At the HSE06 level, a neutral Ta-on-Ru antisite defect (TaRu) (14-fold site) in Ru3Si2Ta (P4/mmm, no. 123) (vs. pure elements, 24 atoms/cell) (remark: doubtful: it includes the strain energy of another functional's geometry) shows a formation energy of 2.44 eV.
At the PBEsol level, a neutral Ge-on-Te antisite defect (GeTe) in Ba4GeI2Te (P2/m, no. 10) (vs. pure elements, 32 atoms/cell) shows a formation energy of 3.14 eV.
According to r2SCAN, neutral C in an interstitial position (C_i) in Mo8W (I4/mmm, no. 139) (27-atom host supercell, W-rich regime) has a formation energy of 1.74 eV.
At the MS0 level, a neutral Sn-on-Se antisite defect (SnSe) (next to 3 Ge and 3 Sn) in Ge4Se2Sn3Te5 (Cm, no. 8) (vs. pure elements, 42 atoms/cell) (remark: doubtful: it includes the strain energy of another functional's geometry) shows a formation energy of 1.29 eV.
According to PBEsol, a neutral Sn vacancy (VSn) (site 2 of 3) in AgIr3Sn4Sr2 (P-4m2, no. 115) (vs. pure elements, 30 atoms/cell) has a formation energy of 2.96 eV.
At the PBEsol level, a neutral Rh vacancy (VRh) (site 3 of 3) in Al6PtRh5 (Cmmm, no. 65) (vs. pure elements, 36 atoms/cell) shows a formation energy of 2.01 eV.
At the r2SCAN+rVV10 level, a neutral Mo-on-La antisite defect (MoLa) in La2MoO6 (P21/c, no. 14) (vs. pure elements, 36 atoms/cell) (remark: doubtful: it includes the strain energy of another functional's geometry) shows a formation energy of 6.80 eV.
According to PBEsol, a neutral As-on-Pt antisite defect (AsPt) (4-fold site) in As2BaPt2 (I4/mmm, no. 139) (vs. pure elements, 30 atoms/cell) has a formation energy of 0.41 eV.
At the LDA level, neutral O in an interstitial position (O_i) in BNi2 (Pnma, no. 62) (24-atom host supercell, Ni-rich regime) (remark: doubtful: it includes the strain energy of another functional's geometry) shows a formation energy of -0.10 eV.
According to r2SCAN, neutral C in an interstitial position (C_i) in ordered Ba0.5Ca0.5Mg0.5Zn0.5 (F-43m, no. 216) (vs. pure elements, 32 atoms/cell) has a formation energy of 1.17 eV.
At the r2SCAN level, a neutral B vacancy (VB) in bandylite (BClCuH4O4) (vs. pure elements, 44 atoms/cell) shows a formation energy of 10.41 eV.
At the SevenNet-l3i5 (machine-learned potential) level, a neutral Ge vacancy (VGe) in Ge2N8Si3Zr (Imm2, no. 44) (vs. pure elements, 28 atoms/cell) shows a formation energy of 6.53 eV.
According to HSE06, a neutral Ag vacancy (VAg) in L11 AgPd (R-3m, no. 166) (32-atom host supercell, Pd-rich regime) (remark: doubtful: it includes the strain energy of another functional's geometry) has a formation energy of 0.97 eV.
According to MACE-MPA-0 (machine-learned potential), neutral H in an interstitial position (H_i) in Ga3Ge2PtSc2Y (Amm2, no. 38) (vs. pure elements, 36 atoms/cell) has a formation energy of 0.50 eV.
At the LDA level, a neutral W vacancy (VW) in SSeW (Pnma, no. 62) (vs. pure elements, 24 atoms/cell) (remark: doubtful: it includes the strain energy of another functional's geometry) shows a formation energy of 5.33 eV.
At the PET-OMat-S (machine-learned potential) level, neutral H in an interstitial position (H_i) in MgSeTe2Zn2 (P3m1, no. 156) (vs. pure elements, 24 atoms/cell) shows a formation energy of 1.14 eV.